bare Ru(0001), bis(2,4-dimethylpentadienyl)ruthenium adsorbed, 1.01 nm² cell by r2SCAN+rVV10 (remark: crowded by its periodic images; the adsorbed molecule has a nearly broken bond) => shortest distance from the molecule's Ru to the surface's Ru 2.62 Å, shortest distance from the molecule's C to the surface's Ru 2.16 Å, elongation of the molecule's most stretched Ru-C bond on adsorption 91 %, net Bader charge of the adsorbed molecule -0.93 e